Computed values

Task: estimate the HSE06 result for Be2MgS3 (space group No. 9).
Answer: calculated band gap E_g 4.1 eV

Q: What does optB86b-vdW give for AgAu7(SeO3)8 (space group P-1)?
A: The total magnetic moment per atom is 0.0 μ_B/atom.